DFT results

Task: estimate the PBEsol ΔSCF on r2SCAN+rVV10 geometries result for a surface Si atom (bonded to 4 Ni and Si, and to Si of the adsorbate; 0.1 Å above the adsorbate-free surface's top heavy atom) beside reacted SiHCl3 (split into Cl2HSi (on Ni and Si) and Cl (on Si)) on NiSi(010) (clean surface, Pnma indexing, b = shortest axis) (adsorbate coverage of 0.89 per nm²) (remark: its lab check passed, but had no case like this; the thin slab distorts; the surface is metastable, as it has a lower form; other products may be lower).
Answer: Si 2p3/2 XPS peak position on a Fermi-referenced binding-energy scale calibrated with one measured line 99.41 eV and Si 2p3/2 BE shift from the substrate signal -0.36 eV

Q: What does PBEsol ΔSCF on r2SCAN+rVV10 geometries give for a surface Si atom (bonded to O and 2 Si, and to O of the adsorbate; 1.5 Å below the adsorbate-free surface's top heavy atom) beside reacted N2O (split into N2 (with no bond to the surface) and O (on Si)) on Si(100)-(2×1), with one OH and one H on each dimer, and every OH on the same side of the row (coverage 0.85 per nm²) (remark: other products may be lower)?
A: The Si 2p3/2 binding energy (referenced to the vacuum level of the adsorbate-free surface, calibrated to one measured line) is 105.23 eV and the Si 2p3/2 BE shift from the substrate signal is 1.52 eV.

Task: estimate the HSE06 ΔSCF on r2SCAN+rVV10 geometries result for a Si atom (in H5HfO3Si; bonded to 3 H and O) of the adsorbed product of the step Hf-O-H* + SiH3(NiPr2) → Hf-O-SiH3* + HNiPr2 (earlier: HfCl4 binds at O-H and loses Cl as HCl, then H2O replaces the grafted group's Cl with OH, releasing HCl (three times)) on SiO$_2$(101) (α-cristobalite, single SiOH: 4.9 nm⁻²) (adsorbate coverage of 0.61 per nm²) (remark: its lab check passed, but had no case like this; the product may have lower forms).
Answer: Si 2p3/2 binding energy (referenced to the vacuum level of the adsorbate-free surface, calibrated to one measured line) 107.14 eV and Si 2p3/2 BE shift from the substrate signal -1.55 eV

Task: estimate the r2SCAN ΔSCF on r2SCAN+rVV10 geometries result for a surface Si atom (bonded to Co and Si, and to 2 O of the adsorbate; 0.4 Å above the adsorbate-free surface's top heavy atom) beside reacted O3 (split into 2 × O (on Si) and O (on Co and Si)) on bare CoSi$_2$(111) slab whose topmost trilayer is Si–Co–Si (adsorbate coverage of 0.91 per nm²) (remark: its lab check passed, but had no case like this; other products may be lower).
Answer: Si 2p3/2 XPS peak position on a Fermi-referenced binding-energy scale calibrated with one measured line 100.46 eV, Si 2p3/2 BE shift from the substrate signal 1.07 eV, ΔBE_initial(Si 2p3/2) vs. substrate peak 0.83 eV and final-state relaxation term in BE(Si 2p3/2) − BE(substrate Si 2p3/2) 0.24 eV